Calculated properties

Calculations on ScMoAl2 (Immm) with r²SCAN yield a closest Mo–Al contact distance of 2.77 Å and a closest Sc–Al contact distance of 2.83 Å.
Calculations on C<sub>20</sub>H<sub>10</sub>O<sub>2</sub> (No. 15) with r²SCAN+rVV10 yield a closest C–H contact distance of 1.08 Å, a shortest C–C distance of 1.37 Å and a closest C–O contact distance of 1.38 Å.
With r²SCAN, we obtain for MoNi<sub>15</sub>Al<sub>4</sub> (No. 123) a closest Ni–Al contact distance of 2.46 Å, a shortest Ni–Ni distance of 2.48 Å and a closest Mo–Ni contact distance of 2.51 Å.
Calculations on V<sub>2</sub>WCr (No. 123) with r²SCAN yield a closest V–Cr contact distance of 2.58 Å and a closest V–W contact distance of 2.64 Å.
Calculations on Tl<sub>3</sub>Sc<sub>2</sub>InTe<sub>6</sub> (No. 12) with r²SCAN+rVV10 yield a closest Sc–Te contact distance of 2.95 Å, a closest In–Te contact distance of 2.99 Å and a closest Tl–Te contact distance of 3.38 Å.
With r²SCAN, we obtain for HfZr4N6 (Cmcm) a closest Zr–N contact distance of 2.12 Å and a closest Hf–N contact distance of 2.19 Å.
With r²SCAN, we obtain for Ti3Nb3Au (P-1) a closest Ti–Nb contact distance of 2.70 Å, a shortest Ti–Ti distance of 2.71 Å, a shortest Nb–Nb distance of 2.73 Å and a closest Ti–Au contact distance of 2.73 Å.
Calculations on Tl2Hg2UI6 (C2/m, monoclinic) with r²SCAN+rVV10 yield a closest U–I contact distance of 3.01 Å, a closest Tl–I contact distance of 3.42 Å and a closest Hg–I contact distance of 3.64 Å.
With r²SCAN, we obtain for SrFeGe2 (P21/m) a closest Fe–Ge contact distance of 2.45 Å and a closest Sr–Ge contact distance of 3.22 Å.
With r²SCAN, we obtain for Sr2Ni3PtGe4 (P-4m2) a closest Ni–Ge contact distance of 2.42 Å, a closest Pt–Ge contact distance of 2.49 Å and a closest Sr–Ge contact distance of 3.23 Å.
Calculations on Sc4Pd5In (P4/mmm) with r²SCAN yield a closest Sc–Pd contact distance of 2.82 Å and a closest Pd–In contact distance of 2.86 Å.
With r²SCAN, we obtain for NiRuTe<sub>4</sub> (No. 14) a closest Ru–Te contact distance of 2.66 Å and a closest Ni–Te contact distance of 2.70 Å.
Calculations on La<sub>2</sub>FeCo<sub>3</sub> (No. 8) with r²SCAN yield a closest Fe–Co contact distance of 2.47 Å and a closest La–Co contact distance of 2.85 Å.
With r²SCAN+rVV10, we obtain for PdC<sub>4</sub>N<sub>2</sub>H<sub>6</sub>Br<sub>2</sub> (No. 14) a closest C–H contact distance of 1.09 Å, a closest C–N contact distance of 1.15 Å, a closest Pd–N contact distance of 1.95 Å and a closest Pd–Br contact distance of 2.44 Å.
With r²SCAN, we obtain for SrAg<sub>2</sub>SiSeS<sub>3</sub> (No. 1) a closest Si–S contact distance of 2.13 Å, a closest Si–Se contact distance of 2.29 Å, a closest Ag–S contact distance of 2.48 Å and a closest Sr–S contact distance of 3.15 Å.
With r²SCAN, we obtain for Ni<sub>4</sub>Au (No. 87) a shortest Ni–Ni distance of 2.43 Å and a closest Ni–Au contact distance of 2.59 Å.
Calculations on BiReO<sub>4</sub> (No. 63) with r²SCAN yield a closest Re–O contact distance of 1.86 Å and a closest Bi–O contact distance of 2.26 Å.
With r²SCAN, we obtain for CrSb<sub>2</sub>O<sub>2</sub>Se<sub>3</sub> (No. 139) a closest Sb–O contact distance of 2.25 Å and a closest Cr–Se contact distance of 2.49 Å.
Calculations on VMnCoGa (No. 215) with r²SCAN yield a closest Co–Ga contact distance of 2.45 Å, a closest V–Co contact distance of 2.50 Å and a closest V–Mn contact distance of 2.52 Å.
Calculations on YNi<sub>4</sub>B<sub>2</sub> (No. 136) with r²SCAN yield a closest Ni–B contact distance of 2.12 Å and a closest Y–B contact distance of 2.64 Å.
With r²SCAN, we obtain for SrSO<sub>4</sub> (No. 181) a closest S–O contact distance of 1.48 Å and a closest Sr–O contact distance of 2.54 Å.
Calculations on YHfAu<sub>4</sub> (No. 123) with r²SCAN yield a shortest Au–Au distance of 2.83 Å, a closest Hf–Au contact distance of 2.88 Å and a closest Y–Au contact distance of 3.00 Å.
With r²SCAN, we obtain for BaAg4Al9 (I4/mcm) a closest Ag–Al contact distance of 2.68 Å, a shortest Al–Al distance of 2.71 Å and a closest Ba–Al contact distance of 3.69 Å.
Calculations on Ba<sub>5</sub>CaTe<sub>6</sub> (No. 12) with r²SCAN+rVV10 yield a closest Ca–Te contact distance of 3.31 Å and a closest Ba–Te contact distance of 3.45 Å.
Calculations on Na3Ca2USe6 (C2/m, monoclinic) with r²SCAN+rVV10 yield a closest U–Se contact distance of 2.76 Å, a closest Ca–Se contact distance of 2.93 Å and a closest Na–Se contact distance of 2.96 Å.
With r²SCAN, we obtain for FeCo (Fd-3m) a shortest Co–Co distance of 2.45 Å and a shortest Fe–Fe distance of 2.45 Å.
Calculations on CoNi5Rh2 (I4/mmm) with r²SCAN yield a closest Co–Ni contact distance of 2.45 Å, a shortest Ni–Ni distance of 2.45 Å and a shortest Rh–Rh distance of 2.58 Å.
With r²SCAN, we obtain for FeCoAlSi (No. 216) a closest Co–Al contact distance of 2.40 Å, a closest Fe–Al contact distance of 2.40 Å and a closest Fe–Si contact distance of 2.40 Å.
With r²SCAN, we obtain for TiVPd<sub>14</sub> (No. 123) a shortest Pd–Pd distance of 2.71 Å, a closest Ti–Pd contact distance of 2.71 Å and a closest V–Pd contact distance of 2.71 Å.
With r²SCAN, we obtain for Sc2Mg2Cu2AgZn (P-4m2) a closest Sc–Cu contact distance of 2.79 Å, a closest Sc–Zn contact distance of 2.79 Å, a closest Mg–Cu contact distance of 2.80 Å and a closest Mg–Ag contact distance of 2.82 Å.
Calculations on InAs (No. 136) with r²SCAN+rVV10 yield a closest In–As contact distance of 2.61 Å.
Calculations on Y<sub>3</sub>AuGa<sub>12</sub> (No. 123) with r²SCAN yield a shortest Ga–Ga distance of 2.79 Å, a closest Au–Ga contact distance of 2.84 Å and a closest Y–Ga contact distance of 2.96 Å.